According to r2SCAN+rVV10, Fm-3m TmN(100) grown on R-3c NdAlO₃(01-12) has a shortest distance across of 2.17 Å.
At the r2SCAN+rVV10 level, P6₃/mmc C(0001) grown on R-3m RbLaS₂(10-14), fit 2 shows a shortest distance across of 3.38 Å and an interface dipole of -0.296 eV.
At the r2SCAN+rVV10 level, P6/mmm LaCu₂(10-10) grown on P6₃mc MgTe(10-10) (remark: this method failed a lab check: work of separation) shows a work of separation of 1.10 J/m².
At the r2SCAN+rVV10 level, Fm-3m Cu(111) grown on R-3m SmSI(0001) shows a shortest distance across of 2.83 Å and an interface dipole of 1.09 eV.
At the r2SCAN+rVV10 level, I4₁/a BaWO₄(001) grown on Fd-3m ZnAl₂O₄(100) shows a shortest distance across of 1.87 Å and an interface dipole of -2.02 eV.
At the r2SCAN+rVV10 level, P6/mmm AlB₂(10-12) grown on R-3m KLaO₂(0001), fit 2 (remark: this method failed a lab check: work of separation) shows a work of separation of 0.485 J/m².
According to r2SCAN+rVV10, W(110)/SrO(001) (rock salt structure) (remark: this method failed a lab check: a work of adhesion's change between two substrates) has a work of separation of 1.25 J/m², a work of adhesion (at most twice the metal's surface energy) of 1.25 J/m² and a contact angle of 133 degrees.
At the a dielectric-dependent hybrid + SOC level, β-Al₀.₅In₀.₅GaO₃/β-In₀.₂₅Ga₁.₇₅O₃, pseudomorphic on β-In₀.₂₅Ga₁.₇₅O₃(010) (remark: this method failed a lab check: barrier for holes) shows a hole barrier from the first layer into the second of 0.213 eV.
At the r2SCAN+rVV10 level, C2/m In₂Si₂O₇(110) grown on Pm-3m SrTiO₃(100) shows a work of separation of 1.26 J/m², a shortest distance across of 2.04 Å and an interface dipole of 0.342 eV.
According to r2SCAN+rVV10, Im-3m Ra(110) grown on Cmc2₁ Si₂N₂O(110) (remark: this method failed a lab check: work of separation) has a work of separation of 2.20 J/m².
According to r2SCAN+rVV10 with HSE06 band edges, Pn-3m Cu2O(110) on P63/mmc CaIn2P2(10-12), fit 2 has a valence offset (film less substrate) of -1.19 eV and a conduction offset (film less substrate) of -0.379 eV.
At the r2SCAN+rVV10 with HSE06 band edges level, a film of C2/c CaAl₄O₇(11-1) on F-43m CdTe(110) shows a valence offset (film less substrate) of -2.67 eV and a conduction offset (film less substrate) of 1.92 eV.
At the r2SCAN+rVV10 with HSE06 band edges level, a film of P6₃/mmc Na₃Sb(0001) on Fd-3m Si(100) shows a valence offset (film less substrate) of -0.262 eV and a conduction offset (film less substrate) of -0.490 eV.
At the DFT-r2SCAN level, YNi₂Al₅ (Immm) shows a shear modulus of 68 GPa and a Young's modulus of 169 GPa.
At the r2SCAN+rVV10 level, Im-3m Li(110) on Pm-3m TmTl(110) shows a work of separation of 1.38 J/m², a shortest distance across of 2.77 Å and a contact potential of -0.620 eV.
According to r2SCAN+rVV10 with HSE06 band edges, Cmcm BaPd(111) deposited on Pnma TlAgTe(100) (remark: this method failed a lab check: a barrier's change between two metals on one substrate) has an electron barrier of -0.0276 eV and a hole barrier of 0.907 eV.
At the r2SCAN+rVV10 with HSE06 band edges level, a film of Fm-3m Cs₂ZrCl₆(100) on R-3m MgCN₂(11-20) shows a valence offset (film less substrate) of -1.51 eV and a conduction offset (film less substrate) of -1.61 eV.
At the HSE06 + SOC level, In₀.₁₈₇₅Ga₀.₈₁₂₅As/In₀.₁₈₇₅Al₀.₃₁₂₅Ga₀.₅As, pseudomorphic on In₀.₁₈₇₅Ga₀.₈₁₂₅As(110) shows an electron barrier from the first layer into the second of 0.338 eV, a hole barrier from the first layer into the second of 0.175 eV, a calculated first layer's gap of 0.980 eV and a calculated second layer's gap of 1.49 eV.
According to r2SCAN+rVV10, Fm-3m Al(100) grown on Pnma CaSc₂O₄(100) has a shortest distance across of 1.81 Å and an interface dipole of 2.17 eV.
According to DFT-r2SCAN, Hf5Si3 on SiGe(110) has an interface energy of 0.826 J/m².
At the HSE06 + SOC level, GaAs₀.₄₃₇₅P₀.₅₆₂₅/GaAs₀.₈₇₅P₀.₁₂₅, pseudomorphic on GaAs(001) shows an electron barrier from the first layer into the second of -0.185 eV, a hole barrier from the first layer into the second of -0.125 eV, a calculated first layer's gap of 1.71 eV and a calculated second layer's gap of 1.40 eV.
According to r2SCAN+rVV10 with HSE06 band edges, a film of P-1 In₄Sn₃O₁₂(001) on Fm-3m Na₂Se(111) has a valence offset (film less substrate) of -1.42 eV and a conduction offset (film less substrate) of -1.59 eV.
According to r2SCAN+rVV10 with HSE06 band edges, Fm-3m TiN(100) deposited on Fm-3m TmN(100) (remark: this method failed a lab check: a barrier's change between two metals on one substrate; 4f levels left out) has an electron barrier of -0.326 eV and a hole barrier of 1.26 eV.
According to r2SCAN+rVV10, I-42d CdGeAs2(100) on Fdd2 Sr3As4(110) has a work of separation of 0.988 J/m², a shortest distance across of 2.48 Å and an interface dipole of 1.15 eV.